Calculated properties

Compound; Symmetry; System; Method; Result; experimental value
Hf-Zr compound HfZr5; P-62m, no. 189; -; a learned potential, at 300 K with vibrations, on a structure that the potential relaxed and DFT didn't; volume at 300 K with vibrations by a learned potential 23.07 Å³ per atom; -
Y-Pd-Ga compound YPdGa; Pnma, no. 62; -; PBE; formation energy -0.9 eV per atom; -
Au2BrCl; I4_1md, no. 109; -; r2SCAN+rVV10; volume 26 Å³ per atom; -
Zn2SbN3; Imm2; -; r2SCAN; net magnetic moment 0.0 μB per atom; -
potassium sodium chloride (KNa4Cl5); R-3m, no. 166; -; r2SCAN+rVV10; formation energy -2.2 eV per atom; -
bismuth cadmium vanadium oxide (BiCd2VO6); Cmc2_1, no. 36; -; r2SCAN; "density 6.87 g/cm³; energy above competing phases -5 meV/atom; cohesive energy 4.40 eV/atom"; -
Th2N2ClF; P4/nmm, no. 129; temperature: 300; PBEsol; "lattice thermal conductivity in its best direction at 300 K by the Boltzmann equation in PBEsol 7.95 W/(m K); lattice thermal conductivity in PBEsol at 300 K in the worst direction 1.25 W/(m K); ratio of the lattice thermal conductivity in PBEsol at 300 K in the best direction to that in the worst 6.4; mean lattice thermal conductivity with one isotope of each element at 300 K by the Boltzmann equation in PBEsol 5.75 W/(m K); mean width of the phonons, as a share of their frequency, at 300 K by the Boltzmann equation in PBEsol 2.2 %; free path beyond which half of the heat is carried at 300 K by the Boltzmann equation in PBEsol 8.5 nm"; -
SrI2 (strontium iodide); Pnma, no. 62; -; r2SCAN+rVV10; formation energy -1.9 eV per atom; SrI2 (Pbca): formation enthalpy = -563.1 kJ/mol, or -1.945 eV/atom (298 K)